DFT results

We ran diffusion Monte Carlo on cohesion (with LDA's fixed nodes) on RbLiO [Pnma] and found that its cohesive energy by diffusion Monte Carlo is 3.33 eV per atom.
When Ca1 O4 P1 Rb1 [P2_1/m] is calculated with diffusion Monte Carlo on cohesion (with LDA's fixed nodes), the cohesive energy by diffusion Monte Carlo is 5.34 eV per atom.
We ran diffusion Monte Carlo on cohesion (with LDA's fixed nodes) on Ag2ZrTeO6 [R-3] and found that its cohesive energy by diffusion Monte Carlo is 4.46 eV per atom.
We ran diffusion Monte Carlo on cohesion (with LDA's fixed nodes) on As4 K1 N3 O6 [P6/mmm] and found that its cohesive energy by diffusion Monte Carlo is 4.09 eV per atom.
When As1 Mg2 N3 [Cmc2_1] is calculated with diffusion Monte Carlo on cohesion (with LDA's fixed nodes), the cohesive energy by diffusion Monte Carlo is 4.12 eV per atom.
We ran diffusion Monte Carlo on cohesion (with LDA's fixed nodes) on As2 Se2 Te1 [P2_1/c] and found that its cohesive energy by diffusion Monte Carlo is 2.69 eV per atom.
When SiSe2 (phase not stated) is measured, the cohesive energy is 3.61 eV per atom (heats of formation). When SiSe2 [Ibam] is calculated with diffusion Monte Carlo on cohesion (with LDA's fixed nodes), the cohesive energy by diffusion Monte Carlo is 3.78 eV per atom.
We ran diffusion Monte Carlo on cohesion (with LDA's fixed nodes) on O1 Sr3 Te2 [C2/c] and found that its cohesive energy by diffusion Monte Carlo is 4.42 eV per atom.
Measurements on As2O3 (phase not stated) find a cohesive energy of 4.16 eV per atom (heats of formation). When As2O3 (arsenic trioxide) [P2_1] is calculated with diffusion Monte Carlo on cohesion (with LDA's fixed nodes), the cohesive energy by diffusion Monte Carlo is 4.13 eV per atom.
When Al1 Mg1 N1 O1 [Pca2_1] is calculated with diffusion Monte Carlo on cohesion (with LDA's fixed nodes), the cohesive energy by diffusion Monte Carlo is 5.45 eV per atom.
When Al5 Sb3 Te3 [Pmm2] is calculated with diffusion Monte Carlo on cohesion (with LDA's fixed nodes), the cohesive energy by diffusion Monte Carlo is 3.43 eV per atom.
When C6H3O4N2Cl [P2_1/c] is calculated with diffusion Monte Carlo on cohesion (with LDA's fixed nodes), the cohesive energy by diffusion Monte Carlo is 4.67 eV per atom.
When K2Te3 [Pnma] is calculated with diffusion Monte Carlo on cohesion (with LDA's fixed nodes), the cohesive energy by diffusion Monte Carlo is 2.65 eV per atom.
When orthorhombic CaZrO3 [Pnma] is calculated with diffusion Monte Carlo on cohesion (with LDA's fixed nodes), the cohesive energy by diffusion Monte Carlo is 6.77 eV per atom.
In the lab, AlP (F-43m) shows a cohesive energy of 4.26 eV per atom. When cubic aluminum phosphide is calculated with diffusion Monte Carlo on cohesion (with LDA's fixed nodes), the cohesive energy by diffusion Monte Carlo is 4.20 eV per atom.
When NaCN2H (sodium hydrogen cyanamide) [Pbcm] is calculated with diffusion Monte Carlo on cohesion (with LDA's fixed nodes), the cohesive energy by diffusion Monte Carlo is 4.49 eV per atom.
We ran diffusion Monte Carlo on cohesion (with LDA's fixed nodes) on C6H14N4 [C2/c] and found that its cohesive energy by diffusion Monte Carlo is 4.13 eV per atom.
When Na2 O7 Sb4 [C2/c] is calculated with diffusion Monte Carlo on cohesion (with LDA's fixed nodes), the cohesive energy by diffusion Monte Carlo is 4.05 eV per atom.
When chalcopyrite CdSiAs2 [I-42d] is calculated with diffusion Monte Carlo on cohesion (with LDA's fixed nodes), the cohesive energy by diffusion Monte Carlo is 3.04 eV per atom.
When Ba3 Mg1 O9 Sb2 [P6_3/mmc] is calculated with diffusion Monte Carlo on cohesion (with LDA's fixed nodes), the cohesive energy by diffusion Monte Carlo is 5.09 eV per atom.
We ran diffusion Monte Carlo on cohesion (with LDA's fixed nodes) on Ba2CaP2 [Ibam] and found that its cohesive energy by diffusion Monte Carlo is 3.69 eV per atom.
When Br1 Ca4 F1 N2 [Pm] is calculated with diffusion Monte Carlo on cohesion (with LDA's fixed nodes), the cohesive energy by diffusion Monte Carlo is 4.23 eV per atom.